Computed values

| Formula | Space group | Case | Theory | Remark | Surface energy γ [J/m^2] |
|---|---|---|---|---|---|
| monoclinic yttrium scandium telluride YScTe3 | P21/m, no. 11 | (010) facet, 8.4 Å thick | r2SCAN+rVV10+SOC | doubtful: it includes the strain energy of another functional's geometry | 0.67 |
| tetragonal Sr2CoOsO6 | - | (100) facet, 5.5 Å thick | DFT (PBEsol) | doubtful | 1.04 |
| WAg | Cmme | (100) surface, 9.4 Å film | MACE-MPA-0 (machine-learned potential) | - | 1.83 |
| tetragonal Au-Cu compound AuCu3 | I4/mmm, no. 139 | (100) facet, 7.4 Å thick | r2SCAN+SOC | doubtful: it includes the strain energy of another functional's geometry | 1.56 |
| tetragonal In-Sn-Bi compound InSnBi | I4mm, no. 107 | (100) facet, 9.0 Å thick | DFT (PBEsol) | - | 0.46 |
| orthorhombic Sr-Pd-Au-In compound Sr2PdAuIn4 | Amm2, no. 38 | (010) facet, 11.4 Å thick | MACE-MPA-0 (machine-learned potential) | - | 0.68 |
| tetragonal Sr-Pd-Ga-Sn compound SrPd2GaSn | P4/nmm, no. 129 | (100) facet, 9.2 Å thick | vdW-DF3-opt1 | doubtful: it includes the strain energy of another functional's geometry | 1.00 |
| trigonal BeZn2Se2Te | P3m1, no. 156 | (11-20) facet, 9.9 Å thick | r2SCAN+D3(BJ) | - | 0.57 |
| tetragonal Sc-Ru-In compound ScRuIn | I4mm, no. 107 | (110) facet, 7.1 Å thick | PET-OMat-S (machine-learned potential) | - | 1.24 |
| trigonal cadmium gallium hafnium oxide CdGa2HfO6 | P-3m1, no. 164 | (11-20) facet, 3.4 Å thick | SevenNet-0 (machine-learned potential) | - | 0.47 |
| monoclinic uranium silver thallium selenide UAg2Tl2Se4 | C2/m, no. 12 | (010) facet, 4.2 Å thick | HSE06 hybrid DFT | doubtful: it includes the strain energy of another functional's geometry | 0.33 |
| monoclinic hafnium tantalum carbide Hf5TaC6 | C2/m, no. 12 | (010) facet, 4.9 Å thick | r2SCAN meta-GGA | - | 3.87 |
| hexagonal barium gold oxide BaAuO2 | P63/mmc, no. 194 | (11-20) facet, 6.3 Å thick | WC | doubtful: it includes the strain energy of another functional's geometry | 0.45 |
| trigonal MgCd2Se2Te | P3m1, no. 156 | (11-20) facet, 8.7 Å thick | HSE06 hybrid DFT | - | 0.29 |
| Ti6WIr5 | Cmmm | (010) surface, 6.4 Å film | SOGGA | doubtful: it includes the strain energy of another functional's geometry | 2.48 |
| tetragonal Ta-Rh-Pt compound Ta5RhPt4 | P4/mmm, no. 123 | (101) facet, 8.3 Å thick | DFT (PBEsol) | - | 3.00 |
| BaMg2Au | R3m | (11-20) surface, 9.6 Å film | WC | doubtful: it includes the strain energy of another functional's geometry | 0.64 |
| tetragonal Tl2PtCl5Br | I4mm, no. 107 | (100) facet, 13.8 Å thick | r2SCAN+rVV10 | - | 0.23 |
| Ca3Sn | P63/mmc | (0001) surface, 5.6 Å film | HSE06 hybrid DFT | doubtful: it includes the strain energy of another functional's geometry | 0.71 |
| tetragonal Au-Al compound AuAl8 | I4/mmm, no. 139 | (001) facet, 4.0 Å thick | r2SCAN meta-GGA | - | 1.01 |
| orthorhombic Ti3Ir2CuGaAl2 | Amm2, no. 38 | (010) facet, 6.2 Å thick | DFT (PBEsol) | - | 2.57 |
| BaBi2O6 | Fddd | (010) surface, 8.1 Å film | r2SCAN meta-GGA | - | 0.75 |
| tetragonal In2Ga2BAs5 | I-4m2, no. 119 | (100) facet, 4.0 Å thick | DFT (PBEsol) | - | 0.49 |
| tetragonal Pt-Pd compound Pt5Pd3 | P4/mmm, no. 123 | (110) facet, 7.8 Å thick | optB88-vdW | doubtful: it includes the strain energy of another functional's geometry | 1.99 |
| Ag4SnSb | P4/mmm | (110) surface, 5.2 Å film | PET-OMAD-S (machine-learned potential) | - | 0.49 |
| orthorhombic Zr-Ti-Ir-In compound Zr2TiIr2In3 | Amm2, no. 38 | (010) facet, 6.4 Å thick | HISS | doubtful: it includes the strain energy of another functional's geometry | 2.17 |
| hexagonal Mg-Y-Ir-Pt compound Mg3Y3IrPt2 | P-62m, no. 189 | (10-10) facet, 18.9 Å thick | SG4 | doubtful: it includes the strain energy of another functional's geometry | 1.32 |
| monoclinic zirconium platinum germanide Zr2PtGe2 | C2/m, no. 12 | (100) facet, 8.9 Å thick | r2SCAN meta-GGA | - | 1.82 |
| MgMnBi2S4Br2 | C2/m | (010) surface, 7.8 Å film | DFT (PBEsol) | not the ground state | 0.42 |
| Mg2Zn3Ga4 | Fmmm | (110) surface, 6.6 Å film | HSE06 hybrid DFT | doubtful: it includes the strain energy of another functional's geometry | 0.70 |
| ZnVO3 | Cmcm | (010) surface, 5.1 Å film | HSE06 hybrid DFT | - | 0.72 |
| trigonal rubidium lithium chromium bromide Rb2LiCrBr6 | P-3m1, no. 164 | (10-10) facet, 12.6 Å thick | DFT-LDA | doubtful: it includes the strain energy of another functional's geometry | 0.18 |